Relaxed structures from a DFT study of an O vacancy near the interface of amorphous Y2O3 on amorphous SiO2

They can include metastable forms and reference structures, such as a clean host or a free molecule. Learned potentials proposed many of the starting structures, and made any amorphous part.

A periodic cell (O259Si70Y80, charge -2), relaxed in HSE06:
409
Lattice="11 11 0 -11 11 0 0 0 24.2653" pbc="T T T"
Y -9.777 11.944 0.022
Y 1.23 11.958 -0.001
Si 1.275 5.839 0.173
Si 1.206 16.873 0.185
O -0.203 5.271 0.539
Y -1.93 6.687 0.45
Y -3.689 9.643 0.481
Y 7.303 9.63 0.493
O -0.259 16.278 0.54
Y -1.977 17.669 0.474
O -0.58 2.271 0.552
O -4.02 7.532 0.585
Si -6.699 11.906 0.583
Si 4.279 11.903 0.593
O -0.563 13.275 0.565
O 1.332 7.39 0.679
O 6.94 7.533 0.659
O 1.282 18.412 0.717
O -2.272 11.264 1.014
O 8.706 11.273 0.986
O -5.256 11.364 0.994
O 2.419 5.101 1.053
O 5.672 11.282 1.062
O 2.344 16.118 1.051
Y 5.115 6.633 1.155
Y -5.832 6.693 1.174
O 5.516 15.574 1.206
O -5.495 15.52 1.281
O -1.857 19.583 1.448
O -1.856 8.582 1.465
O -3.058 3.065 1.675
O -7.187 8.325 1.715
O 3.851 8.364 1.664
O -7.674 12.597 1.71
O 3.274 12.627 1.669
O -3.042 14.069 1.726
O -10.172 11.07 1.923
O 0.817 11.066 1.882
Y 3.76 14.763 2.114
Y -0.912 3.962 2.301
O -2.377 5.825 2.345
Y -7.204 14.703 2.29
Y -0.927 14.962 2.368
O -2.368 16.859 2.411
O -4.242 9.594 2.556
O 6.86 9.67 2.605
Y 7.151 12.093 2.645
Y -3.866 12.056 2.694
Y 2.081 7.069 2.816
Y -0.829 9.997 2.785
Y 2.102 18.059 2.837
Y -0.832 20.984 2.789
O 5.547 13.672 3.095
Y -4.064 4.41 3.212
Y -3.361 7.73 3.161
Y 7.617 7.75 3.17
O -5.37 13.664 3.219
Y -4.054 15.453 3.237
O -5.105 6.418 3.292
O 5.862 6.488 3.257
Y 1.858 12.137 3.436
Y -9.068 12.07 3.479
O 0.494 2.833 3.554
Y 4.802 9.461 3.592
O 0.425 13.832 3.621
O 3.29 5.274 3.676
O 0.737 8.614 3.693
O 3.306 16.206 3.672
O 0.724 19.592 3.727
O 0.513 5.733 3.788
Y -6.145 9.422 3.796
O 0.495 16.709 3.769
O -2.113 11.502 3.931
O 8.888 11.509 3.931
O -2.202 3.754 4.325
O 3.372 7.99 4.421
O -1.95 8.737 4.425
O 3.349 10.804 4.355
O -2.201 14.806 4.425
O -1.959 19.79 4.442
O -7.631 7.898 4.508
O -7.713 10.708 4.492
O -4.897 11.29 4.523
O 6.08 11.374 4.474
O -7.951 13.587 4.814
O 2.928 13.572 4.87
Y -0.59 18.178 4.934
Y 1.694 4.337 5.032
Y -0.532 7.21 4.979
Y 1.644 15.346 5.047
Y -1.002 2.02 5.091
Y 4.551 6.276 5.181
O 6.301 8.419 5.222
O -10.337 11.355 5.246
O 0.744 11.392 5.176
Y -1.097 12.948 5.231
Y 5.043 13.155 5.161
Y 4.582 17.182 5.212
O -4.657 8.318 5.265
O -5.022 15.513 5.325
Y -9.073 9.326 5.447
Y 1.966 9.429 5.36
Y 7.602 10.262 5.395
Y -5.632 13.194 5.357
O 6.016 15.263 5.379
Y -3.269 10.222 5.502
O -1.744 6.111 6.376
O -1.957 17.406 6.397
O 0.516 2.981 6.527
Y -3.044 4.388 6.522
O 2.887 5.539 6.49
O -3.536 13.327 6.486
Y -3.15 15.554 6.512
O 2.968 16.424 6.545
O 0.687 8.006 6.587
O 8.31 13.088 6.591
O 0.433 14.058 6.555
O 0.674 18.775 6.599
Y -8.828 12.43 6.702
Y 2.05 12.475 6.751
O -6.697 12.531 7.185
O 4.262 12.509 7.161
O -6.85 8.171 7.405
O 4.151 8.197 7.37
O 6.61 10.45 7.435
Y -4.564 7.965 7.512
Y 6.342 8.005 7.47
O -8.886 10.382 7.508
O -4.507 10.395 7.477
O 2.118 10.405 7.484
Y 2.258 7.053 7.938
O -4.301 5.796 7.954
O -4.404 16.893 7.989
Y 2.339 18.008 7.976
Y -0.027 9.962 8.134
O -2.391 8.541 8.311
Y -3.353 12.136 8.275
Y -1.031 17.791 8.336
Y -1.153 6.635 8.404
Y -6.644 10.238 8.4
Y 4.296 10.3 8.373
Y 7.665 12.16 8.41
O -2.023 19.94 8.428
Y 0.048 21.046 8.388
O -1.95 15.554 8.529
Y -0.055 3.21 8.625
O -1.954 4.406 8.63
O 0.818 5.312 8.725
Y -0.116 14.313 8.668
Y 4.258 13.874 8.836
O 0.824 16.374 8.767
O 2.095 2.179 8.916
O 2.089 13.228 8.931
Y -6.716 13.865 8.871
O -1.103 1.123 8.958
O 0.407 8.109 9.138
O 0.589 19.16 9.176
O 6.483 13.852 9.352
O 5.836 8.758 9.518
O -4.545 13.926 9.473
O -5.181 8.7 9.557
Y -3.766 4.898 9.842
Y -3.744 15.945 9.821
O -6.426 12.052 9.916
O 4.547 12.059 9.899
O 2.698 7.022 10.228
O 0.581 10.687 10.231
Y -3.207 9.042 10.295
Y 7.806 9.074 10.321
O 3.15 9.728 10.295
O -2.373 17.871 10.34
O 2.772 18.001 10.293
O -2.437 6.802 10.403
O -7.779 9.716 10.385
O -10.305 10.65 10.389
O -3.249 11.221 10.43
O 7.722 11.236 10.483
O 3.594 4.146 10.635
O 3.611 15.141 10.631
Y 1.617 5.213 10.688
Y 1.64 16.228 10.723
Y 2.465 11.798 10.78
O 0.162 3.384 10.939
Y -8.433 11.777 10.861
Y 1.212 8.648 11.003
O 0.197 14.479 10.96
O -5.483 5.946 11.082
O 5.494 5.965 11.071
Y 4.501 8.043 11.104
Y 9.88 11.744 11.124
Y -1.176 11.757 11.138
Y 1.335 19.615 11.1
Y -6.436 8.031 11.176
Y -4.831 12.626 11.424
O -0.036 6.482 11.506
Y 6.114 12.557 11.47
O -0.007 17.534 11.53
O -1.254 9.38 11.596
O -1.266 20.48 11.649
Si 4.651 4.748 11.746
Si -1.615 6.359 11.732
Si 4.665 15.734 11.743
Si -1.592 17.407 11.694
O -2.254 4.859 11.912
O -2.245 15.91 11.882
O -2.723 13.305 12.101
O 8.272 13.267 12.084
O 5.67 14.57 12.148
O -5.373 14.594 12.22
O 0.874 1.443 12.424
O -4.593 9.015 12.409
O 6.394 9.051 12.383
O 0.864 12.466 12.377
Si 0.485 2.983 12.484
O 4.092 11.922 12.538
Si 0.498 14.012 12.484
O -6.85 11.927 12.565
O -7.955 8.394 12.843
O 3.033 8.403 12.792
Si -2.288 3.555 12.914
O 3.665 5.472 12.916
Si -2.274 14.606 12.902
O -2.078 18.348 12.947
O 1.626 4.062 12.954
O -2.051 7.299 13.001
O 1.663 15.047 12.999
O 3.713 16.436 12.95
Si -1.466 8.821 13.089
Si -1.479 19.854 13.114
O -0.782 3.28 13.444
O -0.769 14.331 13.436
Si 2.369 5.212 13.843
O 0.014 8.723 13.756
Si -4.116 9.697 13.788
Si 6.855 9.72 13.774
O -2.476 9.83 13.841
O 6.204 11.258 13.847
O -0.004 19.709 13.79
O 8.496 9.849 13.869
O -4.75 11.232 13.888
Si 2.405 16.203 13.875
O 1.317 6.441 14.023
Si -6.398 11.477 14.018
Si 4.545 11.477 13.993
O 1.36 17.447 14.033
O -3.17 4 14.171
O -3.149 15.058 14.161
Si 3.434 8.611 14.322
Si -7.553 8.622 14.37
O -6.912 10.066 14.576
O 4.068 10.058 14.551
Si 0.835 7.787 14.804
Si 0.848 18.779 14.822
O 4.442 7.468 14.92
O -6.552 7.474 14.966
O 6.546 8.899 15.142
O 4.064 12.522 15.136
O -4.192 6.251 15.209
O -4.412 8.868 15.156
O -6.875 12.526 15.158
O -4.182 17.284 15.194
O 2.129 8.583 15.285
O 2.126 19.601 15.311
O 2.676 4.758 15.35
O 2.694 15.766 15.391
Si -3.657 4.764 15.483
Si -3.647 15.799 15.481
Si -5.094 7.502 15.677
Si 5.887 7.517 15.652
O 0.082 4.218 15.963
O 0.089 15.246 15.978
O -0.053 7.544 16.119
O -4.873 14.949 16.08
O 6.111 14.912 16.067
O -0.026 18.504 16.14
Si 1.639 4.135 16.422
O 1.979 2.573 16.456
O -2.421 4.785 16.545
O 1.962 13.582 16.487
Si 1.64 15.148 16.45
O -2.413 15.824 16.547
Si 3.328 12.741 16.553
Si -7.644 12.751 16.555
O -1.614 13.314 16.846
O -1.61 2.282 16.85
Si -1.169 3.835 16.92
Si -1.17 14.864 16.926
O -5.205 7.457 17.313
O 5.773 7.461 17.287
O -8.137 11.405 17.291
O 2.842 11.393 17.29
O -4.12 12.695 17.299
O 6.881 12.674 17.311
O 4.362 13.598 17.446
Si -5.083 14.018 17.365
Si 5.909 13.992 17.359
O -6.633 13.631 17.455
Si -0.429 7.898 17.645
O -1.928 8.486 17.646
O -1.905 19.498 17.625
Si -0.413 18.896 17.654
O 1.735 4.927 17.837
Si -2.605 12.57 17.89
Si 8.396 12.56 17.907
O 1.73 15.938 17.867
O -6.83 9.324 17.96
O 4.173 9.33 17.962
O -4.212 9.708 18.105
O 6.799 9.693 18.097
O -2.064 11.076 18.111
O 8.936 11.071 18.164
O -0.643 4.045 18.448
Si -5.424 8.675 18.367
Si 5.577 8.67 18.354
O 0.509 8.951 18.441
O 0.529 19.954 18.438
O -0.337 6.548 18.484
Si -2.665 9.638 18.495
Si 8.342 9.619 18.502
O -0.654 15.062 18.46
O -0.342 17.563 18.523
Si -7.553 10.629 18.564
Si 3.434 10.624 18.566
O -4.655 14.847 18.69
O 6.33 14.845 18.669
Si 0.441 5.182 18.807
Si 0.433 16.191 18.834
O -6.49 11.624 19.252
O 4.488 11.627 19.259
O -2.621 13.313 19.331
O 8.379 13.337 19.329
O -8.599 10.141 19.69
O 2.39 10.127 19.687
Si 1.088 9.21 19.937
Si -3.83 14.203 19.931
Si 7.161 14.223 19.914
Si 1.105 20.214 19.936
O -5.417 8.444 19.973
O 5.598 8.426 19.957
O 8.494 9.211 20.069
O -2.512 9.282 20.074
O 0.898 5.223 20.337
O 0.892 16.226 20.364
O 1.341 7.814 20.737
Si -6.012 12.129 20.704
Si 5.01 12.12 20.698
O -4.839 13.232 20.719
O 6.158 13.249 20.705
O 1.373 18.817 20.727
O -3.291 4.404 20.837
O 0.06 10.082 20.838
O 0.068 21.071 20.841
O -3.266 15.367 20.868
O 3.288 6.094 21.009
O 3.284 17.063 21.062
Si 1.704 6.299 21.242
O -2.631 6.914 21.317
O 5.676 10.815 21.338
Si 1.702 17.306 21.263
Si -5.547 9.203 21.433
Si 5.476 9.203 21.407
O -5.401 10.819 21.386
O -7.266 12.809 21.438
O -2.614 17.872 21.384
Si -2.699 8.518 21.466
Si 8.309 8.479 21.48
O 3.767 12.778 21.473
O 5.871 6.079 21.62
O -5.126 6.114 21.666
Si -3.578 5.671 21.795
Si -3.59 16.631 21.819
Si 4.368 5.8 22.181
O -6.808 8.796 22.239
O 4.189 8.847 22.193
O -4.09 8.91 22.215
O 6.911 8.875 22.216
Si 4.379 16.796 22.227
Si -0.299 10.043 22.426
Si -0.296 21.038 22.427
O -6.646 15.19 22.46
O 4.426 15.175 22.476
O -1.555 8.959 22.556
O -1.552 19.956 22.557
Si -7.378 13.77 22.747
O 1.339 6.009 22.778
Si 3.67 13.762 22.761
O 1.298 17.064 22.797
O -0.785 11.469 23.039
O 10.212 11.467 23.03
O -3.195 5.259 23.298
O 1.008 9.764 23.272
O -2.926 12.922 23.333
O 8.064 12.93 23.3
O -3.276 16.233 23.343
O 1.007 20.767 23.285
O 2.185 2.689 23.359
O 2.232 13.721 23.373
O 4.041 6.614 23.507
O 4.027 17.58 23.565
O -6.266 13.177 23.845
Y 2.883 8.724 23.925
O 4.775 13.168 23.874
Y -8.131 8.708 23.969
O -7.68 10.886 24.117
O 3.309 10.905 24.085
Y 6.817 14.424 24.12
Si -1.716 12.357 24.184
Si 9.271 12.36 24.153
Y -4.202 14.367 24.181
